Calculated properties

With HSE06, we obtain for F on Ge's site in GeSi3 (space group P-4m2) (an ordered alloy) (remark: this method missed its lab check) a transition level above valence band (+1/0) of 0.29 eV and a transition level below conduction band (+1/0) of 0.63 eV.

Calculations on Na on Ta's site in B-Ta2O5 (space group C2/c) with HSE06 (remark: the host's gap is unsure) yield a transition level above valence band (+2/0) of 1.23 eV, a transition level below conduction band (+2/0) of 3.53 eV, a transition level above valence band (0/-1) of 1.80 eV and a transition level below conduction band (0/-1) of 2.96 eV.

With G0W0@r2SCAN + r2SCAN relaxation energies, we obtain for Rh on Si's site in β-Si3N4 (space group P63/m) (remark: less sure for a partly filled d or f shell; the host's gap may be too narrow; not converged with the cell's size; not checked against measurements) a transition level above valence band (+1/0) of 1.50 eV.

Calculations on interstitial Fe (Fe(i)) in zinc-blende SiC with HSE06 (remark: a lower state may be missing; less sure for a partly filled d or f shell; this method missed its lab check) yield a transition level above valence band (+2/0) of 1.39 eV and a transition level below conduction band (+2/0) of 0.84 eV.